Calculated properties

Within HSE06, a missing oxygen atom near the interface of o-Hf0.5Zr0.5O2(100) on a-Al2O3 (in orthorhombic Hf0.5Zr0.5O2, 2.8 Å from interface 2, at a mixed 2Hf/2Zr coordinated site) (remark: one site in one model; this method missed its lab check) is found to have an isotropic HFCC (91Zr) of the atom with the largest spin population, charge state -1 of 37.7 MHz.